At the r²SCAN level, the (121) surface of tetragonal Ga4SnSb2Se (space group I-4) shows a surface formation energy of 0.56 J/m2.
At the r²SCAN level, the (100) surface of tetragonal CdBeSi2N4 (space group I-4) shows a surface formation energy of 2.33 J/m2.
At the r²SCAN level, the (11-2) surface of monoclinic AgHgGaS3 (space group Cm) shows a surface formation energy of 0.34 J/m2.
At the r²SCAN level, the (10-11) surface of trigonal Li2CaO2 (space group P-3m1) shows a surface formation energy of 0.69 J/m2.
According to r²SCAN, the (103) surface of tetragonal LaPd2Ga2 (space group P4/nmm) has a surface formation energy of 1.14 J/m2.
At the r²SCAN level, the (120) surface of orthorhombic YMg5Pd6 (space group Cmmm) shows a surface formation energy of 1.24 J/m2.
At the r²SCAN+rVV10 level, the (101) surface of tetragonal AgMg2AlS4 (space group I-42m) (remark: may be polar) shows a surface formation energy of 1.01 J/m2.
At the r²SCAN level, the (103) surface of tetragonal Cd3BeSe4 (space group I-42m) shows a surface formation energy of 0.54 J/m2.
At the r²SCAN level, the (11-20) surface of hexagonal Tm6CoBi2 (space group P-62m) shows a surface formation energy of 0.97 J/m2.
According to r²SCAN, the (111) surface of trigonal Ga16MoSi15O48 (space group P312) has a surface formation energy of 1.14 J/m2.
According to r²SCAN+rVV10, the (101) surface of orthorhombic potassium cadmium trichloride (space group Pnma) has a surface formation energy of 0.28 J/m2.
According to r²SCAN+rVV10, the (110) surface of cubic Ti3Zn3N (space group Fd-3m) has a surface formation energy of 2.30 J/m2.
According to r²SCAN, the (302) surface of orthorhombic BaAg2In2 (space group Pnma) has a surface formation energy of 0.68 J/m2.
At the r²SCAN level, the (21-31) surface of Er2Ni12Ge7 (space group P-6) (no spin) shows a surface formation energy of 1.64 J/m2.
According to r²SCAN, the (211) surface of L21 Co2NbGa has a surface formation energy of 2.72 J/m2.
According to r²SCAN+U, the (001) surface of triclinic Ba8Ca7CdMo8F56 (space group P1) has a surface formation energy of 0.53 J/m2.
At the r²SCAN level, the (021) surface of Ti12Sn3SiO32 (space group C2) shows a surface formation energy of 1.23 J/m2.
According to r²SCAN, the (011) surface of orthorhombic Mn3Fe13 (space group Amm2) has a surface formation energy of 2.26 J/m2.
At the r²SCAN level, the (111) surface of Ba8CdZn15O24 (space group Fmm2) shows a surface formation energy of 0.91 J/m2.
According to r²SCAN, the (001) surface of tetragonal Pd2Cu3 (space group P4/mmm) has a surface formation energy of 1.84 J/m2.
According to r²SCAN+rVV10, the (103) surface of orthorhombic La3Bi2Te (space group Immm) has a surface formation energy of 0.64 J/m2.
At the r²SCAN+rVV10 level, the (30-32) surface of hexagonal NaLiBi (space group P-62m) shows a surface formation energy of 0.52 J/m2.
At the r²SCAN level, the (10-1) surface of Y3SnTe2 (space group C2/c) shows a surface formation energy of 0.54 J/m2.
According to PBEsol, the (21-31) surface of hexagonal Zr5CuIn3 (space group P-62m) has a surface formation energy of 1.73 J/m2.
At the r²SCAN level, the (10-1) surface of Hf2CoP (space group P21/m) (no spin) shows a surface formation energy of 1.78 J/m2.
According to LDA, the (01-13) surface of YZr2N3 (space group P-3m1) has a surface formation energy of 2.01 J/m2.
According to r²SCAN, the (201) surface of orthorhombic barium metatantalate (space group Pmma) (remark: may be polar) has a surface formation energy of 1.14 J/m2.
At the r²SCAN level, the (103) surface of orthorhombic Sc3As2Se (space group Immm) shows a surface formation energy of 0.68 J/m2.
At the r²SCAN level, the (110) surface of cubic magnesium telluride (space group F-43m) shows a surface formation energy of 0.38 J/m2.
According to r²SCAN, the (010) surface of orthorhombic SmTiCo11 (space group Imm2) has a surface formation energy of 2.25 J/m2.
According to r²SCAN+rVV10, the (331) surface of face-centered cubic iridium has a surface formation energy of 3.48 J/m2.
At the r²SCAN level, the (102) surface of tetragonal KCu4S3 (space group P4/mmm) shows a surface formation energy of 0.28 J/m2.